bare Al(111), C atom (bonded to 3 H and C; one of 2 alike) of intact adsorbed acetylacetone (enol), coverage 0.91 per nm² / RPBE ΔSCF on r2SCAN+rVV10 geometries (remark: not checked against measurements; the hole is probably overscreened in this small cell) / core-level C 1s binding-energy shift (relative to C bonded to 3 H and C in gaseous Hacac, 1.50 Å from its heavy neighbour, after adding the adsorbate-free surface's work function) -1.57 eV
complex of one oxygen vacancy and 2 fluorine atoms near the a-HfO₂/a-InGaZnO₄ interface, 0.0 Å into the a-HfO₂ from interface 1 / hybrid DFT (HSE06) (remark: one site in one model; includes a wider rearrangement of the stack; not checked against measurements) / binding energy (positive if bound) relative to 2 free F atoms (charge +1 before and after) 7.98 eV / binding energy (positive if bound) relative to 2 free F atoms (charge 0 before and after) 9.22 eV
amorphous Al₂O₃ with 7.2 OH groups/nm², I atom (bonded to Ti) of intact adsorbed TiI4, coverage 0.90 × 10¹⁴ cm⁻² / PBEsol ΔSCF on r2SCAN+rVV10 geometries (remark: its lab check passed, but had no case like this; one small patch, and a learned potential made the glass; the surface is metastable, as it has a lower form; partly dissociated, with a bond stretched by over 18%; a bond of the surface opens) / core-level I 3d5/2 binding energy (from the vacuum level of the adsorbate-free surface, calibrated to one measured line) 623.43 eV
amorphous Si3N4 with 4.3 NH2 and 4.3 NH per nm², carrying the product of N-H* + Mo(NtBu)2(NMe2)2 → N-Mo(NtBu)2(NMe2)* + HNMe2, H2 adsorbed, lateral cell area: 2.33 nm² / transition-state theory on rev-vdW-DF2//r2SCAN+rVV10 (remark: not checked against measurements; one patch of a glass that a learned potential made; the slab has a lower form) / Arrhenius activation energy of molecular desorption (250 °C) 0.00 eV / log10 of the rate constant of molecular desorption in s⁻¹ (150 °C) 12.9 / log10 of the rate constant of molecular desorption in s⁻¹ (250 °C) 12.9 / log10 of the rate constant of molecular desorption in s⁻¹ (350 °C) 12.9 / log10 of the rate constant of molecular desorption in s⁻¹ (450 °C) 12.8
reaction TiCpCl* → Ti(Cp)* + Cl* on Si-terminated C54-TiSi2(111) / r2SCAN+rVV10//rev-vdW-DF2 (remark: the same calculation in rev-vdW-DF2 missed its lab check) / activation barrier from the adsorbed reactant 0.30 eV
clean Ir(111), N atom (in C6H18N3Sn; bonded to 2 C and Sn) of reacted Sn(NMe2)4 (split into C6H18N3Sn (on Ir) and C2H6N (on Ir)), coverage 0.98 × 10¹⁴ cm⁻² / r2SCAN ΔSCF on r2SCAN+rVV10 geometries (remark: its lab check passed, but had no case like this; other products may be lower; the hole is probably overscreened in this small cell; a charge-transfer final state, so the main line may lie higher) / core-level N 1s binding energy (from the Fermi level, calibrated to one measured line) 398.04 eV
diamond cubic Si (space group Fd-3m), interstitial K, charge +1, no free-carrier scattering, 1e20 defects/cm³, 300 K, relaxation-time approximation / r2SCAN + T-matrix and Boltzmann transport (remark: this method missed its lab check on dopants that give free carriers) / phonon frequency (below which 50% of the heat is carried) 1.5 THz / phonon mean free path (below which 50% of the heat is carried) 1700 nm
product complex (PC) for the ligand exchange NbBr₅(g) + Zn(C₂H₅)₂(g) → Nb(C₂H₅)Br₄(g) + Zn(C₂H₅)Br(g), S = 0 / ωB97X-D3(BJ) / Nb-Br distance (bond that the reaction breaks) 2.73 Å / Nb-Br Mayer bond order (bond that the reaction breaks) 0.67 / Zn-C distance (bond that the reaction breaks) 4.22 Å / Zn-C Mayer bond order (bond that the reaction breaks) 0.00 / Nb-C distance (bond that the reaction forms) 2.15 Å / Nb-C Mayer bond order (bond that the reaction forms) 1.09
AlNi₃ (space group Pm3̄m), neutral Vac(Al), Al chemical potential set to that of the pure element / r2SCAN+rVV10 on rescaled r2SCAN geometries (remark: not checked against measurements; run without spin, though r2SCAN would give the crystal moments) / formation energy 3.95 eV
one Na atom on free-standing pristine monolayer h-BN, at 4% biaxial tension / rev-vdW-DF2 on r2SCAN+rVV10 geometries (remark: not checked against measurements) / barrier to pass through the sheet from where it lands 8.40 eV
clean Mo(110), reaction [C5H14NSi]* + TaCl5 → Cl* + [C5H14NSi]TaCl4* at a full inhibitor layer of (dimethylamino)trimethylsilane (bound by SiMe3(NMe2) → SiC5H14N* + ½ H2; 2.0 per nm²), lateral cell area 1.54 nm², under 10 Pa of gas / transition-state theory on optB88-vdW//r2SCAN+rVV10 (remark: not checked against measurements; an upper limit; with estimated vibrations) / log10 of the net rate per site in s⁻¹, ignoring competing reactions (250 °C) 4.1 / log10 of the net rate per site in s⁻¹, ignoring competing reactions (400 °C) 4.0 / log10 of the net rate per site in s⁻¹, ignoring competing reactions (550 °C) 1.5
sodium–germanium neutral-atom pair in isolation, lowest potential curve found, separated-atom asymptote set to zero / scalar-relativistic r2SCAN (remark: not checked against measurements) / interaction energy (0.45 Å apart) 958.8 eV / interaction energy (0.5 Å apart) 706.9 eV / interaction energy (0.6 Å apart) 413.9 eV / interaction energy (0.7 Å apart) 251.8 eV / interaction energy (0.8 Å apart) 150.4 eV / interaction energy (0.9 Å apart) 90.72 eV